When an S atom (bonded to 3 O and C) of intact adsorbed MeSO3H on hydroxylated m-ZrO2(-111) slab with 4.5 bridge-bonded OH per nm² of surface (adsorbed at a surface density of 0.75 × 10¹⁴ per cm²) is calculated with PBEsol ΔSCF on r2SCAN+rVV10 geometries (remark: not checked against measurements; at best metastable, as a reacted form is lower; a bond of the surface opens), the core-level S 2p3/2 binding-energy shift (relative to S bonded to 3 O and C in gaseous MeSO3H) is -1.35 eV.
We ran HSE06 ΔSCF on r2SCAN+rVV10 geometries on an S atom (in COS; bonded to C) of reacted COS (inserted into a surface Si-Si bond) on OH/H-terminated Si(100)-(2×1) (one of each per dimer, all OH on the same side of the dimer row) (adsorbed at a surface density of 0.85 × 10¹⁴ per cm²) (remark: not checked against measurements; the surface is metastable, as it has a lower form; other products may be lower; less sure, as electrons probably drifted into a level that the hole pulls down) and found that its core-level S 2p3/2 binding-energy shift (relative to S bonded to C in gaseous COS) is -4.43 eV.
We ran PBEsol ΔSCF on r2SCAN+rVV10 geometries on an S atom (bonded to H and C, and to 2 Pd of the surface) of intact adsorbed EtSH on bare Pd(111) surface (adsorbed at a surface density of 0.95 × 10¹⁴ per cm²) (remark: not checked against measurements) and found that its core-level S 2p3/2 binding-energy shift (relative to S bonded to H and C in gaseous EtSH, after adding the adsorbate-free surface's work function) is -0.18 eV.